First-principles data

formula	case	method	remark	result
Al2O3-on-GaN heterostructure with (0001) substrate orientation	Ga atom (bonded to 1 O at 1.85 Å and 2 N at 1.90 to 1.91 Å; 2.3 Å from the defect's centre; 0.6 Å into the GaN from the interface at the Ga face (0001) of GaN) at an N vacancy with added F (charge +2; 1.3 Å into the GaN from the interface at the Ga face (0001) of GaN) in a stack	r²SCAN ΔSCF on HSE06 geometries	atoms' shifts narrowly missed their lab check; one small model of the interface; the glass has partly ordered	Ga 2p CLS vs. the same atom with the defect absent 1.56 eV
amorphous indium gallium zinc oxide with an atomic ratio of In:Ga:Zn = 1:1:2	Ga atom (with a share of the trapped electrons; neighbours O at 1.85 and 1.86 Å; nearest metal In at 2.76 Å; 2.73 Å from the defect) at an O vacancy (charge 0; the missing O was bonded to 1 In and 2 Zn; nearest metals Zn at 1.9 Å, Zn at 2.0 Å, Ga at 2.7 Å, In at 2.7 Å and Zn at 3.5 Å)	LAK ΔSCF on r²SCAN geometries	not checked against measurements; a learned potential made the glass	XPS chemical shift ΔE_b of the Ga 2p level relative to its mean in the defect-free film 0.12 eV
a-InGaO (In:Ga = 1:5)	Ga atom (with a share of the trapped electrons; neighbours O at 1.86, 1.89 and 1.90 Å; nearest metal In at 2.62 Å; 4.11 Å from the defect) at interstitial H (charge -1; as a hydroxyl; nearest metals Ga at 2.3 Å, Ga at 2.7 Å, Ga at 2.7 Å, Ga at 2.7 Å and In at 2.8 Å)	LAK ΔSCF on r²SCAN geometries	not checked against measurements; a learned potential made the glass; metals trap two of the electrons, and in HSE06 such forms are almost never as stable as charge +1; includes a lasting rearrangement of the glass; without the cell's charged background, about 0.2 eV higher per unit of positive charge	XPS chemical shift ΔE_b of the Ga 2p level relative to its mean in the defect-free film -0.55 eV